DFT results

Calculations on the reaction Ru(cod)(CO)3* → Ru(cyclo[CCH2CH2CHCHCH2CH2CH])(CO)3* + H* on Ru(0001) precovered with 10.1 H per nm² (1.59 nm² cell, cod: 1,5-cyclooctadiene) with harmonic transition-state theory on rev-vdW-DF2 (remark: this method missed its lab check on clean surfaces' barriers; the barrier may be far too high, as the path may not begin at the reactant's lowest pose; the search may have missed a lower arrangement of the layer; only an estimate, as no saddle converged; may be too fast, as any rise to the separated fragments isn't counted) yield a log10 of the reactive sticking probability at 300 °C, assuming no blocking by the layer of 0.0. With harmonic transition-state theory on RPBE//rev-vdW-DF2, we obtain for the elementary step MoOCl<sub>4</sub>* → MoCl<sub>4</sub>* + O* on CH<sub>3</sub>-covered Mo(321) with 7.2 preadsorbed CH<sub>3</sub> per nm² (1.11 nm² cell) (remark: the barrier may be too high, as the path starts above the reactants' lowest state; the layer rearranges into a higher form than its reference, and a lower one may exist; the search may have missed a lower arrangement of the layer; any barrier to entering the layer is left out; may be too fast, as any rise to the separated fragments isn't counted) a log10 of the reactive sticking probability at 300 °C, assuming no blocking by the layer of -19.8. With harmonic transition-state theory on rev-vdW-DF2, we obtain for the Ru(CO)<sub>4</sub>* → Ru(CO)<sub>3</sub>* + CO* step on a mixed Ru/Si-terminated CsCl-type RuSi(110) slab carrying 14.4 extra Si atoms per nm² (0.97 nm² cell) (remark: this method missed its lab check on clean surfaces' barriers; may be too fast, as any rise to the separated fragments isn't counted) a common logarithm of the reaction probability per molecule striking the surface from the gas at 300 °C of 0.0. With harmonic transition-state theory on RPBE//rev-vdW-DF2, we obtain for Rh(acac)(CO)<sub>2</sub>* → Rh(CO)<sub>2</sub>* + acac* (acac = acetylacetonate) on Rh(111) with a preadsorbed CH<sub>3</sub> layer of 6.4 per nm² (1.57 nm² cell, acac: acetylacetonate) (remark: any barrier to entering the layer is left out; DFT didn't follow the whole path; may be too fast, as any rise to the separated fragments isn't counted) a log10 of the reactive sticking probability at 300 °C, assuming no blocking by the layer of -42.4. Calculations on the reaction TiCpCl3* → TiCpCl2* + Cl* on Al-terminated Al3Ti(110) precovered with 7.1 CH3 per nm² (1.4 nm² cell) with harmonic transition-state theory on RPBE//rev-vdW-DF2 (remark: the layer has a lower arrangement that the search missed; the saddle has no imaginary mode on a rigid slab; the program warned about an electronic state; the search may have missed a lower arrangement of the layer; the layer is metastable; may be too fast, as any rise to the separated fragments isn't counted) yield a log10 of the reactive sticking probability at 300 °C, assuming no blocking by the layer of -20.1. With harmonic transition-state theory on RPBE//rev-vdW-DF2, we obtain for the decomposition of SiH<sub>2</sub>I<sub>2</sub>* to SiHI<sub>2</sub>* + H* over silicon-terminated CoSi<sub>2</sub>(111) with preadsorbed iodine (6.3 atoms/nm²) (1.12 nm² cell) (remark: the layer has a lower arrangement that the search missed) a log10 of the reactive sticking probability at 300 °C, assuming no blocking by the layer of -19.3. With harmonic transition-state theory on rev-vdW-DF2, we obtain for the reaction Cu(P(CH3)3)(acac)* → Cu(CH3C(O)CHC(CH2)O)(P(CH3)3)* + H* on Al-terminated θ-CuAl2(001) precovered with 5.5 C2H5 per nm² (1.83 nm² cell, acac: acetylacetonate) (remark: this method missed its lab check on clean surfaces' barriers; the surface itself rearranges; the layer rearranges into a higher form than its reference, and a lower one may exist; may be too fast, as any rise to the separated fragments isn't counted) a log10 of the reactive sticking probability at 300 °C, assuming no blocking by the layer of -15.3. With harmonic transition-state theory on r2SCAN+rVV10//rev-vdW-DF2, we obtain for the reaction HI* → H* + I* on Ni/Si-terminated NiSi(111) precovered with 6.0 I per nm² (1.16 nm² cell) (remark: the same calculation in rev-vdW-DF2 missed its lab check on clean surfaces' barriers) a log10 of the reactive sticking probability at 300 °C, assuming no blocking by the layer of -5.8.